Relaxed structures from a DFT study of interstitial P in Al8SbAs7 (F-43m)

They can include metastable forms and reference structures, such as a clean host or a free molecule. Learned potentials proposed many of the starting structures, and made any amorphous part.

A periodic cell (Al32As28PSb4, charge -3), relaxed in r2SCAN:
65
Lattice="0 11.485 0 -11.485 0 0 0 0 11.485" pbc="T T T"
As -11.395 5.723 0.038
Sb -11.455 0.001 0.064
As -8.545 2.786 0.13
As -2.824 2.853 0.076
As -2.855 8.554 0.078
As -5.669 11.471 0.098
As -8.588 8.739 0.188
P -5.501 5.578 0.274
Al -4.241 1.424 1.527
Al -7.039 4.277 1.464
Al -1.361 4.287 1.485
Al -4.277 7.103 1.491
Al -9.973 7.152 1.484
Al -1.449 9.952 1.545
Al -9.942 1.445 1.595
Al -7.108 10.072 1.554
As -8.516 5.699 2.884
As -2.851 5.703 2.9
As -11.453 8.575 2.922
As -5.682 8.556 2.908
As -2.816 11.451 2.949
As -5.68 2.844 2.95
As -11.426 2.862 2.957
As -8.573 11.447 2.962
Al -7.205 1.46 4.293
Al -1.492 7.17 4.281
Al -4.223 9.955 4.317
Al -1.385 1.421 4.383
Al -9.951 4.27 4.365
Al -4.264 4.286 4.392
Al -7.127 7.132 4.357
Al -10.032 10.019 4.351
As -8.534 8.643 5.705
Sb -5.698 -0.001 5.796
As -8.53 2.821 5.785
As -2.81 2.861 5.817
As -5.707 5.719 5.836
Sb -11.406 5.872 5.837
As -2.845 8.578 5.795
As -11.445 11.457 5.806
Al -10.027 1.454 7.24
Al -1.42 10.025 7.222
Al -4.172 1.44 7.314
Al -7.136 4.31 7.343
Al -1.409 4.271 7.291
Al -4.275 7.152 7.274
Al -7.207 9.975 7.301
Al -9.586 7.607 7.655
As -9.372 5.232 7.826
As -8.575 0.027 8.671
As -11.481 2.822 8.725
As -5.642 2.798 8.707
As -2.879 5.7 8.73
As -5.562 8.737 8.65
As -0.048 8.655 8.706
As -2.803 11.447 8.678
Al -7.733 7.996 9.506
Sb -7.35 5.522 9.876
Al -9.943 9.979 10.037
Al -7.122 1.4 10.137
Al -1.478 1.467 10.056
Al -9.882 4.311 10.084
Al -1.402 7.137 10.116
Al -4.217 10.07 10.146
Al -4.315 4.291 10.212

A periodic cell (Al32As28PSb4, charge -1), relaxed in r2SCAN with forces of up to 0.16 eV/Å left:
65
Lattice="0 11.485 0 -11.485 0 0 0 0 11.485" pbc="T T T"
Sb -11.477 0.024 0
As -8.616 8.649 0.028
Sb -5.743 5.729 0.056
Al -4.056 1.254 1.209
Al -1.4 4.349 1.443
Al -10.088 7.226 1.444
Al -9.982 1.516 1.503
Al -4.252 7.267 1.502
Al -1.465 9.992 1.486
Al -7.185 10.119 1.466
Al -7.215 4.237 1.595
As -6.083 2.028 2.031
As -8.674 0.01 2.941
As -11.48 2.91 2.88
As -8.67 5.815 2.851
As -2.829 5.798 2.873
As -5.748 8.648 2.88
As -0.012 8.638 2.882
As -2.793 11.477 2.884
P -6.122 3.698 3.683
Al -7.218 1.622 4.23
Al -4.256 10.036 4.246
Al -1.403 1.469 4.32
Al -9.989 4.293 4.273
Al -7.19 7.197 4.316
Al -1.488 7.286 4.269
Al -10.096 10.068 4.321
Al -4.175 4.514 4.482
Sb -5.739 0.081 5.709
As -8.626 8.658 5.745
As -0.013 0.023 5.765
As -8.684 2.875 5.802
As -2.834 2.901 5.769
Sb -0.001 5.79 5.763
As -2.881 8.659 5.758
As -5.75 5.877 5.854
Al -10.091 1.461 7.204
Al -4.254 1.53 7.246
Al -7.195 4.337 7.177
Al -4.32 7.263 7.236
Al -7.24 10.062 7.216
Al -1.437 10.085 7.18
Al -1.489 4.294 7.257
Al -9.98 7.274 7.256
As -2.87 0.021 8.614
As -8.62 0.052 8.623
As -5.749 2.906 8.627
As -0.01 2.911 8.609
As -8.624 5.769 8.64
As -2.879 5.793 8.627
As -5.78 8.643 8.617
As -0.004 8.652 8.623
Al -1.458 1.513 9.965
Al -4.252 4.281 10.003
Al -7.239 7.242 10.04
Al -9.975 10.019 9.998
Al -4.307 10.013 9.992
Al -7.182 1.48 10.091
Al -10.095 4.337 10.051
Al -1.432 7.204 10.059
As -2.785 2.922 11.439
As -5.729 11.399 11.374
As -8.661 2.952 11.478
As -0.008 5.793 11.482
As -2.871 8.635 11.475

A periodic cell (Al32As28PSb4, charge +1), relaxed in r2SCAN with forces of up to 0.14 eV/Å left:
65
Lattice="0 11.485 0 -11.485 0 0 0 0 11.485" pbc="T T T"
As -8.65 8.637 0.025
Al -4.334 1.391 1.43
Al -1.364 4.165 1.356
Al -10.064 7.149 1.435
Al -4.517 7.952 1.401
Al -7.351 10.242 1.397
Al -10.044 1.512 1.505
Al -7.259 4.156 1.514
Al -1.475 10.018 1.508
P -4.826 5.973 2.376
As -8.594 5.731 2.845
As -2.863 0.016 2.872
As -8.736 0.058 2.915
As -5.763 2.766 2.895
As 0.001 2.857 2.91
As -0.018 8.584 2.859
As -2.687 5.376 3.022
As -6.004 8.987 2.959
Al -1.507 7.215 4.24
Al -1.424 1.405 4.342
Al -7.287 1.463 4.292
Al -9.975 4.255 4.253
Al -7.122 7.147 4.255
Al -10.079 10.006 4.33
Al -4.264 10.095 4.295
Al -4.33 4.131 4.409
Sb -11.479 5.737 5.747
As -5.726 5.717 5.741
As -8.606 8.565 5.723
As -2.919 8.591 5.702
Sb -5.775 0.026 5.815
As -2.858 2.78 5.822
As -8.622 2.888 5.777
As -0.002 11.448 5.756
Al -1.454 10.015 7.146
Al -10.057 1.412 7.176
Al -1.472 4.216 7.23
Al -7.175 4.328 7.193
Al -4.317 7.146 7.17
Al -7.261 9.947 7.236
Al -4.27 1.478 7.306
Al -9.979 7.226 7.259
As -11.463 2.861 8.616
As -5.761 2.895 8.64
As -2.85 5.735 8.591
As -5.725 8.597 8.618
As -0.029 8.594 8.608
As -8.621 11.465 8.606
As -2.864 11.455 8.594
As -8.573 5.754 8.675
Al -7.202 1.432 10.037
Al -1.476 1.452 9.958
Al -4.161 4.199 9.958
Al -1.425 7.125 10.041
Al -10.019 9.981 9.972
Al -4.33 10.098 10.007
Al -10.044 4.297 10.057
Al -7.224 7.308 10.051
As -2.828 8.701 11.401
As -5.772 0.011 11.455
As -8.645 2.837 11.477
As -2.868 2.794 11.468
Sb -5.708 5.624 11.482
As -0.004 5.718 11.484
Sb -11.48 11.48 11.48

A periodic cell (Al32As28PSb4, charge -2, atomic moments summing to 0.4 μB), relaxed in r2SCAN with forces of up to 0.14 eV/Å left:
65
Lattice="0 11.485 0 -11.485 0 0 0 0 11.485" pbc="T T T"
As -11.398 5.732 0.035
As -8.569 2.799 0.089
As -2.815 2.849 0.091
As -2.868 8.534 0.069
Sb -11.468 11.452 0.071
As -5.666 11.481 0.097
P -5.555 5.502 0.211
As -8.606 8.779 0.233
Al -4.314 7.069 1.45
Al -4.236 1.415 1.533
Al -7.066 4.226 1.476
Al -1.362 4.301 1.487
Al -9.967 7.135 1.488
Al -9.943 1.434 1.563
Al -1.459 9.914 1.554
Al -7.098 10.1 1.576
As -11.443 2.831 2.92
As -8.513 5.678 2.884
As -2.837 5.721 2.921
As -5.694 8.532 2.89
As -11.428 8.567 2.936
As -2.817 11.426 2.946
As -5.672 2.843 2.955
As -8.563 11.483 2.972
Al -7.179 1.466 4.317
Al -9.923 4.179 4.304
Al -1.436 7.195 4.328
Al -4.213 9.914 4.302
Al -10.024 10.046 4.349
Al -1.393 1.406 4.374
Al -4.268 4.294 4.399
Al -7.136 7.128 4.361
As -8.555 8.642 5.698
As -8.518 2.815 5.806
As -2.84 2.828 5.808
Sb -11.41 5.673 5.831
As -5.719 5.726 5.841
As -2.826 8.569 5.815
Sb -5.687 11.447 5.779
As -11.448 11.463 5.802
Al -10.024 1.438 7.237
Al -1.423 10.055 7.227
Al -4.204 1.431 7.312
Al -1.457 4.178 7.327
Al -7.198 4.362 7.339
Al -4.27 7.135 7.278
Al -7.21 9.98 7.288
As -9.469 5.409 7.765
Al -9.442 7.788 7.804
As -5.517 8.778 8.629
As -8.575 0.023 8.672
As -2.796 0 8.687
As -11.45 2.809 8.734
As -5.683 2.811 8.678
As -2.875 5.679 8.73
As -0.061 8.655 8.685
Al -7.622 8.11 9.616
Sb -7.386 5.611 9.841
Al -9.896 4.361 10.044
Al -9.954 9.979 10.033
Al -7.123 1.403 10.132
Al -1.454 1.472 10.077
Al -1.399 7.133 10.109
Al -4.294 4.235 10.184
Al -4.192 10.096 10.153

A periodic cell (Al32As28PSb4, atomic moments summing to 0.5 μB), relaxed in r2SCAN with forces of up to 0.14 eV/Å left:
65
Lattice="0 11.485 0 -11.485 0 0 0 0 11.485" pbc="T T T"
Sb -11.479 0.021 0.002
As -0.016 5.789 0.004
As -8.621 8.648 0.016
Sb -5.755 5.729 0.063
Al -4.029 1.173 1.209
Al -1.416 4.346 1.448
Al -10.092 7.235 1.433
Al -7.166 10.088 1.428
Al -9.995 1.536 1.486
Al -4.254 7.265 1.503
Al -1.458 9.982 1.489
Al -7.312 4.294 1.574
As -6.078 2.048 1.995
As -8.631 0.031 2.889
As -11.479 2.916 2.881
As -8.69 5.849 2.879
As -2.845 5.793 2.882
As -11.477 8.646 2.886
As -5.745 8.651 2.876
As -2.783 11.454 2.907
P -6.122 3.636 3.61
Al -1.395 1.473 4.321
Al -7.286 1.59 4.309
Al -10.011 4.314 4.275
Al -7.185 7.221 4.322
Al -1.488 7.292 4.27
Al -4.253 10.019 4.258
Al -10.063 10.084 4.324
Al -4.178 4.498 4.506
Sb -5.733 0.073 5.721
As -8.615 8.668 5.749
As -11.476 0.036 5.756
As -8.69 2.924 5.822
As -2.834 2.892 5.772
Sb -0.015 5.799 5.773
As -5.749 5.873 5.839
As -2.875 8.656 5.767
Al -10.084 1.46 7.218
Al -7.186 4.363 7.202
Al -4.309 7.249 7.233
Al -7.232 10.054 7.231
Al -1.42 10.088 7.172
Al -4.246 1.528 7.255
Al -1.494 4.294 7.264
Al -9.984 7.286 7.25
As -2.857 0.018 8.607
As -8.611 0.052 8.626
As -5.746 2.91 8.622
As -0.01 2.916 8.619
As -8.629 5.785 8.638
As -2.883 5.784 8.638
As -5.77 8.628 8.614
As -0.005 8.654 8.623
Al -1.465 1.512 9.972
Al -4.261 4.277 10.012
Al -10.096 4.356 10.047
Al -7.238 7.244 10.036
Al -9.979 10.023 9.992
Al -4.284 9.998 9.975
Al -7.174 1.479 10.076
Al -1.432 7.203 10.059
As -5.715 11.387 11.349
As -8.664 2.949 11.462
As -2.811 2.909 11.457
As -2.867 8.63 11.481

A periodic cell (Al32As28PSb4, charge +3), relaxed in r2SCAN:
65
Lattice="0 11.485 0 -11.485 0 0 0 0 11.485" pbc="T T T"
As -8.557 2.865 0.002
As -11.426 5.742 -0.001
Sb -5.727 5.744 0.002
Sb -11.469 11.484 -0.001
Al -4.248 1.424 1.426
Al -1.42 4.321 1.394
Al -10.02 7.209 1.402
Al -7.119 10.078 1.405
Al -9.946 1.46 1.457
Al -7.142 4.183 1.499
Al -4.192 7.232 1.473
Al -1.463 9.994 1.488
As -0.054 2.786 2.784
As -11.405 8.644 2.84
As -5.655 8.658 2.826
As -8.554 0.004 2.858
As -2.826 0.001 2.87
As -5.634 2.881 2.887
As -2.816 5.746 2.874
As -8.545 5.756 2.879
Al -10.047 4.09 4.085
Al -7.152 1.498 4.192
Al -1.458 7.325 4.158
Al -1.416 1.395 4.327
Al -4.247 4.336 4.338
Al -6.925 7.205 4.282
Al -4.193 10.011 4.25
Al -10.019 10.081 4.276
As -11.427 0 5.742
As -8.555 2.884 5.746
As -2.82 2.87 5.745
P -5.633 5.742 5.739
As -8.838 5.763 5.709
As -8.546 8.604 5.726
As -2.817 8.61 5.737
Sb -5.727 11.482 5.739
Sb -0.052 5.727 5.755
Al -4.249 7.145 7.145
Al -10.019 1.405 7.204
Al -4.208 1.478 7.241
Al -6.971 4.307 7.179
Al -1.419 10.088 7.163
Al -1.468 4.139 7.345
Al -7.144 9.983 7.298
Al -10.043 7.394 7.39
As -2.837 0.001 8.609
As -5.678 2.852 8.632
As -8.556 5.737 8.601
As -2.821 5.74 8.612
As -5.635 8.598 8.602
As -8.555 11.481 8.617
As -11.407 2.827 8.656
As -0.052 8.696 8.694
Al -1.475 1.48 10.003
Al -4.208 4.243 10.004
Al -7.153 7.29 9.985
Al -9.947 10.026 10.021
Al -7.123 1.421 10.062
Al -10.019 4.279 10.078
Al -1.414 7.155 10.087
Al -4.248 10.056 10.058
As -5.68 0.007 11.475
As -2.838 2.875 11.482
As -8.554 8.626 11.478
As -2.826 8.611 11.482

A periodic cell (Al32As28PSb4, charge +2, atomic moments summing to 0.5 μB), relaxed in r2SCAN:
65
Lattice="0 11.485 0 -11.485 0 0 0 0 11.485" pbc="T T T"
As -2.833 8.613 0.007
As -5.689 11.481 0.001
Al -4.249 1.422 1.424
Al -1.423 4.319 1.403
Al -10.019 7.189 1.39
Al -7.121 10.055 1.425
Al -9.939 1.468 1.46
Al -7.139 4.187 1.461
Al -4.204 7.237 1.498
Al -1.454 9.995 1.488
As -0.042 2.798 2.796
As -8.555 5.716 2.799
As -11.397 8.641 2.843
As -5.645 2.878 2.876
As -2.822 5.746 2.885
As -5.7 8.614 2.869
As -8.557 11.484 2.853
As -2.833 11.476 2.87
Al -9.999 4.09 4.097
Al -7.141 1.465 4.192
Al -1.449 7.313 4.169
Al -4.202 9.984 4.245
Al -1.426 1.405 4.32
Al -4.275 4.345 4.343
Al -7.065 7.172 4.321
Al -10.02 10.098 4.293
As -11.453 0.007 5.74
Sb -5.685 0.004 5.738
As -8.542 2.814 5.728
As -2.817 2.893 5.738
P -5.669 5.738 5.745
Sb -0.001 5.745 5.738
As -8.785 5.751 5.727
As -2.821 8.596 5.737
As -8.554 8.698 5.766
Al -4.274 7.139 7.138
Al -10.016 1.399 7.189
Al -4.191 1.497 7.239
Al -7.029 4.292 7.183
Al -1.424 10.079 7.163
Al -1.439 4.175 7.308
Al -7.138 10.029 7.295
Al -9.996 7.394 7.383
As -8.556 0.012 8.626
As -2.832 0.006 8.612
As -11.402 2.844 8.638
As -5.681 2.854 8.629
As -2.817 5.745 8.592
As -5.645 8.608 8.602
As -8.543 5.753 8.655
As -0.041 8.686 8.683
Al -1.458 1.488 9.995
Al -4.194 4.244 9.987
Al -7.143 7.29 10.01
Al -9.939 10.021 10.015
Al -7.12 1.42 10.065
Al -10.016 4.295 10.08
Al -1.424 7.163 10.078
Al -4.25 10.058 10.061
Sb -11.458 0.001 11.482
As -8.557 2.86 11.472
As -2.832 2.872 11.477
As -11.451 5.743 11.477
Sb -5.691 5.745 11.48
As -8.557 8.626 11.483

A periodic cell (Al32As28PSb4, charge +3), relaxed in r2SCAN:
65
Lattice="0 11.485 0 -11.485 0 0 0 0 11.485" pbc="T T T"
As -5.74 0.062 0.009
As -2.872 2.934 0.009
As -2.867 8.71 0.031
Al -9.9 1.467 1.422
Al -4.314 1.483 1.42
Al -7.17 4.336 1.435
Al -1.448 4.423 1.38
Al -10.089 7.281 1.384
Al -7.147 10.081 1.413
Al -4.212 7.31 1.523
Al -1.487 10.034 1.538
As -0.005 2.885 2.781
As -8.506 5.961 2.773
As -2.907 0.044 2.863
As -5.724 2.95 2.854
As -2.826 5.787 2.894
As -0.003 8.615 2.922
As -5.724 8.679 2.88
As -8.602 11.477 2.857
Al -9.47 4.069 3.725
Al -7.166 1.464 4.152
Al -1.496 1.376 4.306
Al -4.314 4.4 4.287
Al -1.439 7.192 4.343
Al -4.24 10.025 4.272
Al -10.043 10.063 4.305
Al -7.115 7.282 4.355
As -11.481 0.009 5.749
Sb -11.358 3.438 5.655
As -5.712 5.818 5.742
As -8.658 8.617 5.748
Sb -5.74 0.049 5.762
As -8.516 2.889 5.758
As -2.873 2.986 5.764
As -2.844 8.643 5.75
P -0.227 5.926 5.989
Al -7.11 4.427 7.204
Al -10.079 7.207 7.194
Al -4.352 7.3 7.185
Al -7.273 10.027 7.237
Al -1.451 10.079 7.198
Al -10.033 1.356 7.258
Al -4.25 1.534 7.281
Al -1.672 4.593 7.4
As -2.879 0.029 8.62
As -5.744 2.933 8.623
As -0.011 2.991 8.617
As -8.635 5.788 8.572
As -0.007 8.648 8.599
As -5.765 8.709 8.618
As -8.587 0.035 8.668
As -3.017 5.947 8.769
Al -1.543 1.533 9.989
Al -4.298 4.293 10.047
Al -7.264 7.312 9.957
Al -10.008 10.02 9.992
Al -7.15 1.485 10.07
Al -10.018 4.402 10.066
Al -1.434 7.298 10.106
Al -4.326 10.111 10.077
Sb -0.018 0.051 11.475
As -8.588 2.95 11.474
As -11.475 5.816 11.466
Sb -5.73 5.873 11.474
As -8.614 8.677 11.477

A periodic cell (Al32As28PSb4, charge +2, atomic moments summing to 0.5 μB), relaxed in r2SCAN with forces of up to 0.16 eV/Å left:
65
Lattice="0 11.485 0 -11.485 0 0 0 0 11.485" pbc="T T T"
As -2.858 2.834 0.012
Sb -5.76 5.753 0.006
As -2.88 8.671 0.021
Al -4.31 1.379 1.401
Al -1.411 4.299 1.382
Al -10.014 7.169 1.41
Al -7.161 10.033 1.407
Al -9.95 1.456 1.46
Al -7.255 4.232 1.468
Al -4.271 7.271 1.464
Al -1.475 9.998 1.5
As -5.782 2.813 2.781
As -11.462 2.852 2.802
As -2.869 5.734 2.775
As -11.447 8.6 2.838
As -8.607 5.739 2.87
As -5.751 8.613 2.877
As -8.6 11.443 2.852
As -2.868 11.465 2.86
Al -4.419 4.311 4.134
Al -7.217 1.442 4.215
Al -1.338 1.358 4.194
Al -9.918 4.129 4.173
Al -1.492 7.245 4.17
Al -4.223 9.957 4.244
Al -7.169 7.159 4.304
Al -10.039 10.03 4.29
As -2.954 2.744 5.505
As -8.566 2.831 5.723
Sb -11.389 5.688 5.683
As -5.738 5.713 5.71
As -8.625 8.582 5.726
As -2.826 8.579 5.734
As -11.461 11.469 5.716
Sb -5.701 11.479 5.718
P -2.385 4.967 5.845
Al -9.999 1.389 7.12
Al -7.166 4.303 7.143
Al -4.275 7.132 7.13
Al -1.42 10.059 7.147
Al -7.213 9.977 7.223
Al -4.262 1.496 7.275
Al -9.976 7.289 7.329
Al -1.226 4.488 7.818
As -5.743 2.892 8.608
As -8.604 5.718 8.591
As -5.709 8.587 8.564
As -0.021 8.64 8.628
As -8.588 11.477 8.591
As -2.849 11.481 8.591
As -11.358 2.772 8.708
As -2.928 5.867 8.852
Al -7.149 1.407 10.034
Al -1.498 1.444 10.022
Al -7.213 7.234 9.951
Al -9.957 9.992 9.981
Al -4.314 10.043 10.013
Al -4.279 4.195 10.066
Al -9.98 4.304 10.098
Al -1.384 7.268 10.177
As -8.576 2.838 11.464
As -11.445 5.74 11.481
As -8.586 8.597 11.457
Sb -11.458 11.457 11.479
As -5.732 11.453 11.45

A periodic cell (Al32As28PSb4, charge +2, atomic moments summing to 0.5 μB), relaxed in r2SCAN with forces of up to 0.22 eV/Å left:
65
Lattice="0 11.485 0 -11.485 0 0 0 0 11.485" pbc="T T T"
As -8.651 8.649 0.018
Al -1.41 4.247 1.339
Al -4.3 1.381 1.398
Al -10.067 7.16 1.41
Al -4.268 7.632 1.393
Al -7.245 10.161 1.386
Al -10.027 1.507 1.473
Al -7.28 4.131 1.474
Al -1.453 10.022 1.478
P -5.259 5.761 2.44
As -2.84 0.015 2.847
As -8.583 5.744 2.821
As -0.008 8.6 2.844
As -8.676 0.023 2.863
As -5.745 2.756 2.875
As -0.01 2.893 2.854
As -2.878 5.64 2.872
As -5.806 8.819 2.887
Al -9.984 4.262 4.22
Al -1.398 1.418 4.293
Al -7.311 1.466 4.284
Al -7.127 7.167 4.261
Al -1.535 7.315 4.26
Al -10.063 10.031 4.304
Al -4.224 10.091 4.277
Al -4.328 4.167 4.409
As -5.726 5.735 5.741
Sb -0.025 5.755 5.68
As -8.593 8.589 5.686
As -11.473 11.473 5.723
Sb -5.763 0.029 5.763
As -2.828 2.812 5.759
As -8.637 2.901 5.753
As -2.908 8.646 5.752
Al -10.055 1.421 7.157
Al -4.257 1.499 7.249
Al -1.462 4.237 7.207
Al -7.183 4.324 7.171
Al -9.992 7.244 7.187
Al -4.308 7.166 7.17
Al -7.25 9.964 7.207
Al -1.425 10.065 7.154
As -2.866 0.001 8.583
As -11.466 2.872 8.588
As -5.748 2.903 8.607
As -2.841 5.747 8.574
As -8.611 5.757 8.61
As -11.475 8.621 8.57
As -5.735 8.602 8.604
As -8.604 11.479 8.575
Al -1.477 1.481 9.946
Al -4.149 4.199 9.935
Al -7.174 1.42 10.003
Al -10.054 4.304 10.025
Al -1.381 7.148 9.985
Al -7.309 7.334 9.979
Al -9.995 10.003 9.951
Al -4.324 10.09 9.992
Sb -11.475 0.008 11.444
As -5.747 0.007 11.439
As -8.633 2.833 11.424
Sb -5.745 5.686 11.39
As -2.782 8.688 11.36
As -2.866 2.823 11.463
As -11.482 5.737 11.456

A periodic cell (Al32As28PSb4, atomic moments summing to 0.5 μB), relaxed in r2SCAN with forces of up to 0.20 eV/Å left:
65
Lattice="0 11.485 0 -11.485 0 0 0 0 11.485" pbc="T T T"
Sb -11.42 0.087 0.011
As -2.874 2.894 0.041
Sb -5.74 5.758 0.033
As -0.081 5.805 0.029
As -8.623 8.629 0.036
As -2.861 8.644 0.036
As -5.673 11.428 0.054
P -9.038 3.55 0.747
Al -4.289 1.447 1.459
Al -1.466 4.352 1.486
Al -10.077 7.19 1.46
Al -4.258 7.271 1.53
Al -1.465 10.038 1.507
Al -7.199 10.069 1.463
Al -10.048 1.629 1.671
Al -7.133 4.38 1.711
As -8.626 0.042 2.899
As -2.863 0.017 2.894
As -5.707 2.857 2.936
As -2.901 5.776 2.921
As -5.77 8.633 2.906
As -0.003 8.65 2.894
As -0.135 2.914 3.021
As -8.641 5.836 2.982
Al -7.244 1.506 4.302
Al -10.027 4.284 4.314
Al -1.502 7.273 4.278
Al -4.245 10.001 4.256
Al -10.071 10.081 4.344
Al -1.499 1.433 4.398
Al -4.328 4.334 4.356
Al -7.189 7.212 4.377
As -0.018 0.021 5.783
As -8.63 2.887 5.785
As -2.922 2.893 5.767
As -5.769 5.754 5.785
Sb -0.042 5.777 5.795
As -8.666 8.581 5.753
As -2.887 8.632 5.779
Sb -5.733 11.481 5.758
Al -10.073 1.458 7.225
Al -7.203 4.316 7.221
Al -1.577 4.282 7.244
Al -4.328 7.18 7.201
Al -7.203 9.879 7.158
Al -1.437 10.061 7.204
Al -4.231 1.487 7.251
Al -10.018 7.223 7.311
As -8.587 11.347 8.461
As -5.699 2.886 8.604
As -0.077 2.941 8.598
As -2.908 5.781 8.648
As -5.739 8.602 8.65
As -2.866 0.001 8.651
As -8.639 5.714 8.695
As -0.03 8.629 8.658
Al -6.903 1.129 9.819
Al -1.501 1.536 10.002
Al -4.248 4.258 10.031
Al -7.254 7.238 10.031
Al -9.971 9.999 9.992
Al -10.128 4.313 10.145
Al -1.48 7.207 10.088
Al -4.281 10.029 10.079
As -8.953 2.036 10.525

A periodic cell (Al32As28PSb4, charge -1), relaxed in r2SCAN with forces of up to 0.19 eV/Å left:
65
Lattice="0 11.485 0 -11.485 0 0 0 0 11.485" pbc="T T T"
Sb -5.735 5.744 0.002
As -8.614 8.611 0.02
Al -4.29 1.357 1.36
Al -1.387 4.295 1.397
Al -10.082 7.165 1.42
Al -9.963 1.485 1.486
Al -7.227 4.266 1.526
Al -4.244 7.232 1.499
Al -7.168 10.026 1.469
Al -1.485 9.987 1.489
As -5.71 2.749 2.749
As -2.772 5.754 2.807
As -11.469 2.86 2.856
As -8.653 5.788 2.862
As -11.473 8.632 2.857
As -5.734 8.573 2.919
As -8.605 11.482 2.886
As -2.858 11.479 2.86
Al -4.045 4.108 4.089
Al -9.981 4.241 4.248
Al -1.453 7.244 4.246
Al -1.388 1.401 4.296
Al -7.233 1.524 4.271
Al -4.242 9.992 4.253
Al -10.076 10.072 4.317
Al -7.141 7.124 4.413
As -6.09 4.852 4.878
Sb -5.736 0.002 5.744
As -2.775 2.824 5.742
Sb -11.468 5.75 5.742
As -2.819 8.641 5.738
As -8.661 8.651 5.718
As -0.009 11.473 5.744
As -8.67 2.849 5.794
P -6.127 6.532 6.54
Al -7.146 4.404 7.131
Al -10.086 1.413 7.171
Al -4.247 1.511 7.221
Al -1.45 4.253 7.238
Al -7.24 9.986 7.233
Al -1.417 10.067 7.183
Al -9.984 7.248 7.252
Al -4.174 7.337 7.326
As -8.616 0.018 8.61
As -2.871 0.007 8.612
As -11.476 2.861 8.629
As -5.733 2.919 8.576
As -2.821 5.747 8.632
As 0.001 8.63 8.626
As -8.673 5.713 8.656
As -5.735 8.714 8.714
Al -7.169 1.466 10.03
Al -1.489 1.492 9.985
Al -4.243 4.26 9.986
Al -7.245 7.228 9.987
Al -9.971 9.998 10.002
Al -10.077 4.312 10.075
Al -1.415 7.182 10.065
Al -4.307 10.106 10.103
Sb -11.479 0.003 11.484
As -8.605 2.89 11.484
As -2.861 2.867 11.476
As -0.007 5.747 11.474
As -2.869 8.623 11.483
As -5.772 11.479 11.479

A periodic cell (Al32As28PSb4, charge -1), relaxed in r2SCAN with forces of up to 0.21 eV/Å left:
65
Lattice="0 11.485 0 -11.485 0 0 0 0 11.485" pbc="T T T"
Al -7.011 9.846 1.125
Al -10.141 1.732 1.335
Al -4.352 1.442 1.411
Al -1.516 4.388 1.406
Al -10.073 7.206 1.407
Al -7.252 4.285 1.47
Al -4.185 7.199 1.456
Al -1.505 10.026 1.471
As -2.9 0.026 2.841
As -5.812 2.852 2.847
As -0.133 3.006 2.846
As -8.639 5.778 2.846
As -5.664 8.524 2.817
As -11.475 8.672 2.841
As -2.888 5.755 2.889
As -7.814 10.594 3.162
P -9.429 0.823 3.266
Al -7.381 1.506 4.223
Al -10.013 4.264 4.234
Al -1.496 7.293 4.233
Al -4.307 10.025 4.219
Al -1.443 1.442 4.291
Al -4.369 4.301 4.288
Al -7.21 7.223 4.295
Al -10.019 10.131 4.261
Sb -5.776 0.074 5.737
As -2.902 2.886 5.714
As -5.772 5.762 5.72
Sb -0.018 5.776 5.724
As -2.901 8.658 5.721
As -8.62 2.96 5.799
As -8.681 8.601 5.782
As -0.055 11.474 5.768
Al -10.093 1.468 7.142
Al -4.327 7.192 7.128
Al -4.255 1.507 7.239
Al -1.524 4.275 7.195
Al -7.198 4.362 7.19
Al -7.257 10.003 7.195
Al -1.476 10.08 7.173
Al -10.017 7.235 7.26
As -8.633 0.036 8.568
As -2.876 0.024 8.607
As -5.751 2.909 8.587
As -0.034 2.903 8.592
As -8.64 5.746 8.607
As -2.894 5.772 8.583
As -5.745 8.63 8.569
As -0.048 8.631 8.59
Al -7.236 7.221 9.921
Al -10.014 10.017 9.921
Al -7.189 1.453 9.986
Al -1.509 1.514 9.98
Al -10.088 4.344 10.016
Al -4.264 4.266 9.966
Al -1.452 7.196 10.025
Al -4.302 10.064 9.989
As -5.716 0.026 11.373
Sb 0 0.017 11.449
As -8.601 2.939 11.395
As -8.656 8.566 11.352
As -2.872 8.643 11.446
As -2.903 2.892 11.472
Sb -5.741 5.765 11.46
As -0.031 5.77 11.459

A periodic cell (Al32As28PSb4, charge +1), relaxed in r2SCAN:
65
Lattice="0 11.485 0 -11.485 0 0 0 0 11.485" pbc="T T T"
As -2.85 2.855 0.004
Sb -5.775 5.748 0.005
As -11.428 5.758 0.003
As -2.893 8.715 0.051
Al -4.319 1.41 1.393
Al -9.936 1.456 1.444
Al -1.405 4.317 1.386
Al -10.012 7.185 1.427
Al -7.151 10.038 1.402
Al -7.281 4.248 1.466
Al -4.263 7.257 1.459
Al -1.485 10.009 1.513
As -5.802 2.846 2.766
As -11.445 2.851 2.788
As -2.863 5.743 2.776
As -11.459 8.613 2.841
As -2.889 11.461 2.84
As -8.625 5.739 2.883
As -5.758 8.598 2.871
As -8.597 11.441 2.85
Al -1.321 1.319 4.144
Al -4.38 4.303 4.126
Al -7.212 1.455 4.202
Al -9.946 4.151 4.202
Al -1.494 7.238 4.175
Al -4.236 9.95 4.238
Al -7.175 7.15 4.314
Al -10.034 10.02 4.292
As -3.019 2.609 5.328
As -8.563 2.842 5.721
As -5.713 5.714 5.698
Sb -0.013 5.659 5.67
As -8.659 8.545 5.739
As -2.825 8.588 5.726
Sb -5.741 11.447 5.715
As -11.451 11.472 5.712
P -2.386 4.684 6.034
Al -10.006 1.413 7.119
Al -7.143 4.31 7.133
Al -4.227 7.105 7.134
Al -1.411 10.053 7.145
Al -4.229 1.471 7.197
Al -7.241 9.947 7.221
Al -10.031 7.211 7.314
Al -1.276 4.541 7.971
As -8.578 0.012 8.581
As -2.839 0.003 8.576
As -5.676 2.903 8.566
As -8.593 5.712 8.592
As -5.697 8.585 8.551
As 0 8.646 8.633
As -11.355 2.794 8.72
As -2.897 5.998 8.957
Al -7.205 7.241 9.946
Al -7.117 1.437 10.002
Al -1.491 1.454 10.017
Al -9.945 10.011 9.977
Al -4.309 10.057 10.002
Al -4.252 4.249 10.053
Al -9.974 4.306 10.099
Al -1.369 7.341 10.24
As -8.564 2.841 11.449
As -5.732 11.471 11.438
As -8.582 8.606 11.454
Sb -11.466 11.457 11.482
